interstitial O solute atom at the Σ27 asymmetric grain boundary of bcc Mo, (1 -4 1)/(-11 -4 5), 35.4° (site ranked 46 of 87 from the most stable by a learned potential, 0.79 solute atoms per nm²) was studied in DFT (PBEsol) (remark: not checked against measurements; the solute changed the boundary's structure), where its E_seg relative to the most stable site in bulk Mo (negative if bound) equals -1.72 eV.